DFT results

According to HSE06, the nitrogen-yttrium pair (N_{O}–Y_{Zr}) in monoclinic ZrO2 (space group P21/c) (charge -1, spin 1/2, on the O site with 4 Zr at a mean 2.21 Å, about C1 symmetry, nucleus: O with 3 Zr at 2.13 to 2.24 Å and 1 Y at 2.29 Å, 2.81 Å from the atom with the most spin) (remark: this charge is never the stable one) has an isotropic part of the ¹⁷O hyperfine tensor of -4.87 MHz, an anisotropic ¹⁷O hyperfine coupling constant b (A∥ = a + 2b) of -3.62 MHz, a ¹⁷O quadrupole coupling constant of 1.11 MHz, an EFG asymmetry parameter η of 0.64, a Voronoi spin population of the atom of 0.019 electrons and a site-projected net spin of s character (PAW sphere) of 0.001 electrons. At the r2SCAN on HSE06 geometries level, the fluorine-vacancy pair (F_{O}–V_{O}) in θ-Al2O3 (space group C2/m) (charge 0, spin 1/2, on the O site with 3 Al at a mean 1.83 Å and the O site with 3 Al at a mean 1.79 Å, about C1 symmetry, nucleus: O with 4 Al at 1.84 to 2.00 Å, 3.21 Å from the atom with the most spin) (remark: in a test radical the isotropic part was over 25% off the all-electron value) shows an isotropic part of the ¹⁷O hyperfine tensor of -33.8 MHz and an anisotropic ¹⁷O hyperfine coupling constant b (A∥ = a + 2b) of -3.48 MHz. According to r2SCAN on HSE06 geometries, Sc on Hf's site next to interstitial H in monoclinic HfO2 (space group P21/c) (charge -1, spin 1/2, about C1 symmetry, nucleus: O with 4 Hf at 2.11 to 2.28 Å, 2.19 Å from the atom with the most spin) (remark: this charge is never the stable one; in a test radical the isotropic part was over 25% off the all-electron value) has an isotropic part of the ¹⁷O hyperfine tensor of -14.7 MHz and an anisotropic ¹⁷O hyperfine coupling constant b (A∥ = a + 2b) of -7.61 MHz.